Simulation summary

gaseous CHF=CF⁺ (singlet, cation of: 1,2-difluorovinyl radical) was studied in ωB97X-D3(BJ) (remark: a ground state's spin is unsure), where its least positive Hirshfeld charge on one F atom equals 0.06 e, its most positive Hirshfeld charge on one F atom equals 0.20 e, its Hirshfeld charge on the C atom that bears no H equals 0.40 e and its Hirshfeld charge on the CH group equals 0.34 e. The band of the bend of CH bonded to C and Si (the 2nd highest in wavenumber of 3 such; one mode per cell) at the reacting site after the step C2H2(g) → C2H2* (at the two atoms of one dimer (bare Si and bare Si)) on Si(001)-2×1 with all other surface sites capped by H (cell covering 2.4 square nanometres) was studied in PBEsol (remark: the product may have lower forms), where its harmonic wavenumber equals 1002 cm-1. A hydrogen-on-oxygen substitution (HO) in MgO (magnesium oxide) (defect charge +1, concentration 1e20 cm⁻³, carrier-phonon scattering not included) was studied in PBEsol (partly with r²SCAN force constants) + T-matrix and Boltzmann transport (remark: the same calculation in r2SCAN missed its lab check on dopants that give free carriers), where its mean phonon-defect scattering rate from the mass change alone (2 THz) equals 0.032 ns⁻¹, its mean phonon-defect scattering rate from the mass change alone (3 THz) equals 0.15 ns⁻¹, its mean phonon-defect scattering rate from the mass change alone (4 THz) equals 0.40 ns⁻¹, its mean phonon-defect scattering rate from the mass change alone (6 THz) equals 1.4 ns⁻¹, its mean phonon-defect scattering rate from the mass change alone (8 THz) equals 1.6 ns⁻¹ and its mean phonon-defect scattering rate from the mass change alone (12 THz) equals 17 ns⁻¹. the gas-phase reaction Al(dmap)(CH3)2 → Al(CH3N(CH3)CH2CH(CH2)O)(CH3) + CH4 (dmap: 1-dimethylamino-2-propoxide) was studied in transition-state theory on PBE0-D3(BJ) with Lindemann falloff (remark: the same calculation in ωB97M-V missed its lab check on main-group rates), where its log10 of the rate constant in s⁻¹ (300 °C, in 100 Pa of N2) equals -12.2. Within RPBE + transition-state theory with r²SCAN vibrations, RhSi (rhodium silicide) (space group Pnma) (off-stoichiometric, +0.2 at.% Rh) (remark: the same calculation in r2SCAN missed its lab check on diffusion in compounds; a lower path may exist) is found to have a Arrhenius activation energy at 300 °C of the net-transport (not tracer) diffusivity of whole formula units (along b) of 1.28 eV, a log10 of the net-transport (not tracer) diffusivity of whole formula units in cm²/s at 100 °C (along b) of -21.7, a log10 of the net-transport (not tracer) diffusivity of whole formula units in cm²/s at 300 °C (along b) of -15.6 and a log10 of the net-transport (not tracer) diffusivity of whole formula units in cm²/s at 400 °C (along b) of -14.0. A defect pair of an oxygen vacancy defect and a carbon-on-oxygen substitution (VO–CO) in monoclinic HfO<sub>2</sub> (in the lowest-lying minimum on its diffusion path) was studied in PBEsol (remark: not checked against measurements), where its lowest principal value of the elastic dipole (positive if it expands the crystal) (charge 0) equals 3.0 eV, its middle principal value of the elastic dipole (positive if it expands the crystal) (charge 0) equals 4.8 eV and its highest principal value of the elastic dipole (positive if it expands the crystal) (charge 0) equals 8.6 eV. Within PBEsol ΔSCF on r²SCAN+rVV10 geometries, a B atom (in BCl2; bonded to 2 Cl, and to O of the surface) of reacted BCl3 (split into BCl2 (on Mo and O) and Cl (on Mo)) on Mo(110), with half a layer of O in threefold hollows (2×1) (coverage 0.89 per nm²) (remark: its lab check passed, but had no case like this; other products may be lower) is found to have a core-level B 1s binding energy (from the Fermi level, calibrated to one measured line) of 191.98 eV. An O atom (bonded to 3 In; 3.39 Å from the defect) at an O vacancy (charge +2; the missing O was bonded to 3 In; nearest metals In at 2.1 Å, In at 2.2 Å, In at 2.3 Å, In at 3.2 Å and In at 3.3 Å) in amorphous phase of In-Ga-Zn-O with 3:1:1 cation stoichiometry was studied in HSE06 on r²SCAN geometries (remark: such values missed their lab check; a learned potential made the glass), where its quadrupole coupling C_Q of ¹⁷O equals 6.01 MHz. Within PBEsol, manganese on the Al sublattice at the Σ5 (310)[001] symmetric tilt grain boundary in L1₂-ordered Al<sub>3</sub>Sc (segregant areal density 1.89 nm^-2) is found to have a magnetic moment of the Mn solute of 2.17 μB. Mg on Al's site in AlSb (space group F-43m) (charge -1, no free-carrier scattering, 1e20 defects/cm³) was studied in PBEsol (partly with r²SCAN force constants) + T-matrix and Boltzmann transport (remark: the same calculation in r2SCAN missed its lab check on dopants that give free carriers; the defect's scattering is probably a little low), where its mean phonon-defect scattering rate from the force-constant change alone (0.5 THz) equals 0.049 ns⁻¹, its mean phonon-defect scattering rate from the force-constant change alone (1 THz) equals 1.5 ns⁻¹, its mean phonon-defect scattering rate from the force-constant change alone (1.5 THz) equals 67 ns⁻¹, its mean phonon-defect scattering rate from the force-constant change alone (2 THz) equals 41 ns⁻¹ and its mean phonon-defect scattering rate from the force-constant change alone (3 THz) equals 10 ns⁻¹. Within optB88-vdW//rev-vdW-DF2, C<sub>2</sub>H<sub>4</sub> on C-precovered Rh(111) (4.0 C/nm²) (1.01 nm² of surface per periodic cell) (remark: the same calculation in rev-vdW-DF2 missed its lab check on clean surfaces) is found to have an adsorption energy (negative if bound) of -1.11 eV and a change in adsorption energy from the clean surface (positive if weaker) of 0.11 eV. A Si dangling bond (backed by three Si, a model of the Pb1 centre) (charge -1; 0.7 Å into the Si from the interface; nearest its centre are Si at 0.0 Å, Si at 2.3 Å and Si at 2.3 Å) in a stack of SiO2 on Si(001) (model 3) was studied in PBEsol on HSE06 geometries (remark: atoms' shifts narrowly missed their lab check; one small model of the interface), where its initial-state Si 2p binding-energy shift caused by the defect (one atom 0.0 Å from the defect's centre) equals -1.09 eV, its initial-state Si 2p binding-energy shift caused by the defect (mean over 3 atoms 2.3 Å from the defect's centre) equals -0.51 eV, its initial-state O 1s binding-energy shift caused by the defect (one atom 3.2 Å from the defect's centre, the lower in value of 2 sorts there) equals -0.55 eV, its initial-state O 1s binding-energy shift caused by the defect (one atom 3.2 Å from the defect's centre, the higher in value of 2 sorts there) equals -0.42 eV, its initial-state O 1s binding-energy shift caused by the defect (one atom 3.3 Å from the defect's centre) equals -0.41 eV and its initial-state O 1s binding-energy shift caused by the defect (one atom 3.4 Å from the defect's centre) equals -0.51 eV. Within LAK on r²SCAN geometries, an H atom (neighbours Ga at 1.62 Å (which has 3 O), In at 2.19 Å (3 O); nearest O at 2.70 and 2.83 Å) at an O vacancy holding one H (charge 0; as H on metal; the missing O was bonded to 1 In, 1 Ga and 1 Zn; nearest metals In at 1.8 Å, Zn at 2.0 Å, Ga at 2.3 Å, In at 3.7 Å and Zn at 4.1 Å) in amorphous InGaZnO4 of low density (4.75 g/cm³) (remark: a learned potential made the glass; this form is never the stable one in HSE06) is found to have a net s spin on the atom (in its PAW sphere) of 0.025 electrons. Within transition-state theory on RPBE with r²SCAN+rVV10's prefactor, a single Cu adatom at an Si-substituted A-type step of Cu(111), with every second edge atom replaced by Si (remark: the same calculation in r2SCAN+rVV10 missed its lab check on barriers; the added element's arrangement is assumed; the prefactor is assumed, and may be tenfold off; only a scale, as the barrier is under 3 kT) is found to have a rate per path of descending the step by exchange (400 °C) of 1e+11 s⁻¹. Within r²SCAN+rVV10, dichlorobis(cyclopentadienyl)hafnium adsorbed on a full inhibitor layer of bis(dimethylamino)dimethylsilane (bound by SiMe2(NMe2)2 → SiC6H17N2* + ½ H2; 1.9 per nm²) on Ru (0001), bare (cell footprint 1.57 nm²) is found to have a shortest distance from the molecule's Cl to an inhibitor's H of 2.76 Å, a height of the precursor's Hf above the undisturbed layer's top heavy atom of 2.0 Å and a net Bader charge of the adsorbed molecule of -0.03 e. Within rev-vdW-DF2, a 6-atom Ni cluster on α-cristobalite SiO2(101) with 4.9 F per nm² (lowest form found, unreacted with the surface) (remark: the same calculation in r2SCAN+rVV10 missed its lab check; rests on an intact structure that is metastable against reacting with the surface) is found to have an energy per atom relative to the bulk metal of 2.23 eV, an energy to split into adsorbed clusters of 4 and 2 atoms of 2.92 eV and an energy to split into adsorbed clusters of 3 and 3 atoms of 3.03 eV.